First-principles data

When an isolated Mo adatom on Mo(110) with 0.25 ML of Bi substituted into the surface layer is calculated with RPBE (remark: not checked against measurements; the adatom is metastable, as it's lower once it enters or rearranges the surface; it may sink or react before it hops; the adatom is partly embedded, or the surface buckles under it; the added element's arrangement is assumed), the hopping diffusion barrier in the easiest direction is 0.928 eV, the hopping diffusion barrier in the second easiest direction is 1.308 eV and the barrier for exchange with a surface atom is 0.335 eV. We ran r2SCAN+rVV10 on a lone molybdenum atom on copper (111) carrying 25% of a monolayer of sulfur (remark: not checked against measurements; the added element's arrangement is assumed) and found that its hopping diffusion barrier in the easiest direction is 1.270 eV. We ran r2SCAN+rVV10 on a single Ru adatom on W(110) with Mo in a quarter of its top layer (remark: not checked against measurements; the added element's arrangement is assumed) and found that its hopping diffusion barrier in the easiest direction is 1.004 eV. We ran RPBE on a single Ta atom adsorbed on Ir(111) (remark: the same calculation in r2SCAN+rVV10 missed its lab check on barriers) and found that its hopping diffusion barrier in the easiest direction is 0.556 eV. We ran PBEsol on an isolated W adatom on Ta(110) under 1.5% biaxial compressive strain (remark: not checked against measurements) and found that its hopping diffusion barrier in the easiest direction is 0.736 eV. When a single Mo adatom on Ru(0001) with Ni in a quarter of its top layer is calculated with RPBE (remark: not checked against measurements; the added element's arrangement is assumed), the hopping diffusion barrier in the easiest direction is 0.826 eV. When one Co ad-atom on Co(0001), θ_N = 1/4 is calculated with r2SCAN+rVV10 (remark: not checked against measurements; the added element's arrangement is assumed), the hopping diffusion barrier in the easiest direction is 0.985 eV. We ran rev-vdW-DF2 on a single Zn adatom on graphene (remark: the same calculation in r2SCAN+rVV10 missed its lab check on barriers) and found that its hopping diffusion barrier in the easiest direction is 0.005 eV. We ran PBEsol on a single Ce adatom on Ag(111) (remark: the same calculation in r2SCAN+rVV10 missed its lab check on barriers) and found that its hopping diffusion barrier in the easiest direction is 0.025 eV. We ran r2SCAN+rVV10 on an adsorbed Cr monomer on clean θ-TaN(0001) (Ta-terminated) (remark: this method missed its lab check on barriers; the program warned about an electronic state; the slab's magnetism may be an artefact) and found that its hopping diffusion barrier in the easiest direction is 0.097 eV. We ran r2SCAN+rVV10 on a lone copper atom on rhodium (111) carrying 25% of a monolayer of nitrogen (remark: not checked against measurements; the slab's magnetism may be an artefact; the added element's arrangement is assumed) and found that its hopping diffusion barrier in the easiest direction is 0.254 eV.